Simulation summary

Compound & Symmetry & Theory & Theoretical electronic band gap [eV] \\
\hline
chalcopyrite BeSiN2 & I-42d & HSE06 & 4.9 \\